Calculations on a 2D sheet of STeW (ε_biax = +0.5% in plane) with Stillinger-Weber (force field) yield an energy relative to the unstrained cell of 0.581 meV/atom and a mean in-plane stress, positive in tension of 0.568 N/m.
Calculations on a 2D sheet of BiGe2S5Sb (ε_biax = +0.75% in plane) with PET-OMat-S (machine-learned potential) yield an energy relative to the unstrained cell of 0.778 meV/atom and a mean in-plane stress, positive in tension of 1.106 N/m.